Within PBE0-D3(BJ), the gas-phase reaction BiCl2(NHtBu) → BiCl2 + NHtBu is found to have a Bi-N bond length to the leaving ligand in the reactant of 2.090 Å, a total WMBO to the leaving ligand of 0.94, a k_rel (relaxed force constant) of the bond undergoing dissociation of 250 N/m, a total Bader charge of the departing ligand in the reactant complex of -0.41 e and an electronic dissociation energy to frozen fragments of 247 kJ mol⁻¹.
Within PBE0-D3(BJ), the gas-phase reaction BiMe2(NHMe) → BiMe2 + NHMe is found to have a Bi-N bond length to the leaving ligand in the reactant of 2.146 Å, a total WMBO to the leaving ligand of 0.86, a k_rel (relaxed force constant) of the bond undergoing dissociation of 208 N/m, a total Bader charge of the departing ligand in the reactant complex of -0.48 e and an electronic dissociation energy to frozen fragments of 221 kJ mol⁻¹.